## Ga₂RuLa₅ (Pbam, orthorhombic), ruthenium-99 Mössbauer spectra
r2SCAN results
Ru Mössbauer isomer shift with respect to ruthenium metal: 0.30 mm/s
quadrupolar coupling constant at the Ru nucleus: 0.95 mm/s
Ru-site Vzz: 12.2 ×10²¹ V/m²
asymmetry parameter of the electric field gradient at Ru: 0.93